Calculated properties

| compound | symmetry | system | method | remark | result |
|---|---|---|---|---|---|
| fluorite protactinium(IV) oxide | - | (110) surface plane, thickness t = 5.7 Å | r2SCAN+SOC | - | near-Fermi-level density of states (DOS, window half-width ≈ 0.2 eV) 1.207 states/eV per atom |
| AgMnSnSe4 | Imma | - | DFT-r2SCAN | - | near-Fermi-level density of states (DOS, window half-width ≈ 0.4 eV) 0.300 states/eV per atom; spin polarization P close to the Fermi level 69.15 %; highest spin moment of any atom 4.077 μB |
| LaNiBi | F-43m | (110) surface plane, thickness t = 9.4 Å | PET-OMat-S (machine-learned potential) | - | surface energy σ 0.80 J m-2 |
| Fe5Co6Si | Immm | neutral Va_Co center (14-fold site), supercell of 24 atoms | WC | - | near-Fermi-level density of states (DOS, window half-width ≈ 0.4 eV) 0.748 states/eV per atom; spin polarization P close to the Fermi level -51.32 %; net magnetic moment of the simulation cell (spin only) 45.51 μB; highest spin moment of any atom 2.918 μB |
| Ca5Bi3 | P63/mcm | neutral Bi vacancy, 32-atom cell | DFT-PBEsol | - | near-Fermi-level density of states (DOS, window half-width ≈ 0.4 eV) 0.400 states/eV per atom |
| Ag5SnSe6 | C2/m | - | DFT-r2SCAN | - | volume per atom 21.7 Å3/atom |
| TaPtCuZn | F-43m | - | r2SCAN+D3(BJ)-ATM+SOC | doubtful: it includes the strain energy of another functional's geometry | ΔE_f -0.33 eV atom⁻¹ |
| Y2PtSi3 | P6/mmm | Ti_Y center (next to 12 Si), site fraction 1/8 | optB88-vdW | - | near-Fermi-level density of states (DOS, window half-width ≈ 0.4 eV) 0.350 states/eV per atom |
| Ta4Co5 | I4/mmm | - | DFT-HSE06 | - | near-Fermi-level density of states (DOS, window half-width ≈ 0.2 eV) 0.720 states/eV per atom |
| Fr3KBr2Cl2 | Cmmm | - | DFT-PBEsol | doubtful | hole eff. mass (directional harmonic avg.) 1.147 m_e |
| NbRh | Pmma | - | WC | - | near-Fermi-level density of states (DOS, window half-width ≈ 0.4 eV) 0.897 states/eV per atom |
| cubic pyrochlore calcium pyrotantalate | - | C_O center (next to 4 Ca), site fraction 1/28 | DFT-PBEsol | doubtful: two programs disagree under PBEsol | highest spin moment of any atom 1.278 μB |